Calculated properties

1. La₃Fe₂Au₂ in C2/m, no. 12: DFT (PBEsol) average distance from Fe to its 2 nearest neighbors 2.120 Å